First-principles data

When Pt on Si's site in beta-Si3N4 (P63/m) (charge -3, spin 1/2, about C1 symmetry, nucleus: N with 2 Si at 1.64 to 1.67 Å and 1 Pt at 2.00 Å, 2.0 Å from the atom with the most spin) is calculated with DD-PBE0 on HSE06 geometries, the isotropic ¹⁴N hyperfine coupling a is 2.75 MHz, the axial ¹⁴N hyperfine coupling b (A∥ = a + 2b) is 1.70 MHz, the quadrupole coupling eQVzz/h of ¹⁴N is -1.89 MHz and the net spin on the atom (in its Voronoi cell) is 0.033 electrons.
We ran PBEsol on HSE06 geometries on interstitial N in wurtzite AlN (P63mc) (charge +2, spin 1/2, about C1 symmetry, nucleus: N with 1 N at 1.19 Å and 2 Al at 1.95 to 1.99 Å, part of the defect, 1.19 Å from the atom with the most spin) and found that its isotropic ¹⁴N hyperfine coupling a is -0.95 MHz, its axial ¹⁴N hyperfine coupling b (A∥ = a + 2b) is 16.0 MHz, its quadrupole coupling eQVzz/h of ¹⁴N is 4.26 MHz and its net spin on the atom (in its Voronoi cell) is 0.273 electrons.
When a sodium-on-gallium substitution in alpha-gallium nitride (charge +1, spin 3/2, about C3v symmetry, nucleus: N with 3 Ga at 1.94 to 1.96 Å and 1 Na at 2.23 Å, with the most spin, mean of 3 alike) is calculated with r²SCAN on HSE06 geometries (remark: in a test radical the isotropic part was over 25% off the all-electron value), the isotropic ¹⁴N hyperfine coupling a is 14.5 MHz and the axial ¹⁴N hyperfine coupling b (A∥ = a + 2b) is 10.5 MHz.
We ran r²SCAN on HSE06 geometries on N on O's site next to a vacancy of O in Si2N2O (Cmc21) (charge 0, spin 1/2, about Cs symmetry, nucleus: N with 3 Si at 1.72 to 1.73 Å, 2.74 Å from the atom with the most spin, mean of 2 alike) (remark: in a test radical the isotropic part was over 25% off the all-electron value) and found that its isotropic ¹⁴N hyperfine coupling a is 2.16 MHz and its axial ¹⁴N hyperfine coupling b (A∥ = a + 2b) is 2.29 MHz.